Calculated properties

crystal & space group & system & method & remark & result \\
\hline
BaCu$_2$O$_2$ & I4$_1$/amd & oxygen vacancy (V$_\text{O}$) & r²SCAN with HSE06 band edges & further charges may be stable & number of unpaired electrons in the +1 charge state 1; number of unpaired electrons in the 0 charge state 0.00 \\
MgZn$_3$S$_4$ & P-43m & lithium replacing zinc (Li$_\text{Zn}$) & r²SCAN with HSE06 band edges & further charges may be stable & number of unpaired electrons in the 0 charge state 1; number of unpaired electrons in the -1 charge state 0.00 \\
Cu2S & P43212 & Cr on Cu's site & r²SCAN with HSE06 band edges & - & number of unpaired electrons in the +1 charge state 4; number of unpaired electrons in the 0 charge state 5 \\
MgPSeS2 & C2/m & Cl on S's site & r²SCAN+rVV10 with HSE06 band edges & - & number of unpaired electrons in the +1 charge state 0.00; number of unpaired electrons in the 0 charge state 1; number of unpaired electrons in the -1 charge state 0.00 \\
Bi$_3$SbO$_7$ & P-1 & silicon replacing antimony (Si$_\text{Sb}$), site 1b at 0 0 0.5 & r²SCAN with HSE06 band edges & further charges may be stable & number of unpaired electrons in the +1 charge state 0.00; number of unpaired electrons in the 0 charge state 1; number of unpaired electrons in the -1 charge state 0.00 \\
monoammine lithium borohydride & Pnma & hydrogen vacancy (V$_\text{H}$), site 4c at 0.26 0.25 0.95 & r²SCAN+rVV10 with HSE06 band edges & - & number of unpaired electrons in the +1 charge state 0.00; number of unpaired electrons in the 0 charge state 1; number of unpaired electrons in the -1 charge state 0.00 \\
SbO(AsO4) & P212121 & interstitial H & r²SCAN with HSE06 band edges & further charges may be stable & number of unpaired electrons in the +1 charge state 0.00; number of unpaired electrons in the 0 charge state 1 \\
AgCuS & Pnma & Co on Cu's site & r²SCAN with HSE06 band edges & - & number of unpaired electrons in the +1 charge state 3; number of unpaired electrons in the 0 charge state 2 \\
MgGa$_2$SiN$_4$ & I-42m & magnesium vacancy (V$_\text{Mg}$) & r²SCAN with HSE06 band edges & further charges may be stable & number of unpaired electrons in the +1 charge state 3; number of unpaired electrons in the 0 charge state 2; number of unpaired electrons in the -1 charge state 1; number of unpaired electrons in the -2 charge state 0.00 \\
BaMoO$_3$(SeO$_3$) & P2$_1$/c & lanthanum replacing barium (La$_\text{Ba}$) & r²SCAN with HSE06 band edges & further charges may be stable & number of unpaired electrons in the +1 charge state 0.00; number of unpaired electrons in the 0 charge state 1 \\
Ga$_2$AlSb$_3$ & I-4m2 & silicon replacing aluminum (Si$_\text{Al}$) & r²SCAN+rVV10 with HSE06 band edges & - & number of unpaired electrons in the +1 charge state 0.00; number of unpaired electrons in the 0 charge state 1 \\
brookite (titanium(IV) oxide) & - & oxygen self-interstitial (O$_\text{i}$) & r²SCAN with HSE06 band edges & further charges may be stable & number of unpaired electrons in the +4 charge state 0.00; number of unpaired electrons in the +3 charge state 1; number of unpaired electrons in the +2 charge state 0.00; number of unpaired electrons in the 0 charge state 0.00; number of unpaired electrons in the -2 charge state 0.00 \\
In(SeO3)(OH) & P-1 & interstitial H & r²SCAN with HSE06 band edges & - & number of unpaired electrons in the +1 charge state 0.00; number of unpaired electrons in the 0 charge state 1; number of unpaired electrons in the -1 charge state 0.00 \\
Hf7ZrO16 & P-1 & O vacancy, site 2i at 0.24 0.95 0.36 & r²SCAN with HSE06 band edges & further charges may be stable & number of unpaired electrons in the +2 charge state 0.00; number of unpaired electrons in the +1 charge state 1; number of unpaired electrons in the 0 charge state 0.00 \\
2H-moly disulfide & - & phosphorus replacing molybdenum (P$_\text{Mo}$) & r²SCAN+rVV10 with HSE06 band edges & - & number of unpaired electrons in the 0 charge state 1; number of unpaired electrons in the -1 charge state 0.00 \\
Ag$_2$CdSnS$_4$ & I-42m & antisite silver on the cadmium sublattice (Ag$_\text{Cd}$) & r²SCAN+rVV10 with HSE06 band edges & - & number of unpaired electrons in the 0 charge state 1; number of unpaired electrons in the -1 charge state 0.00 \\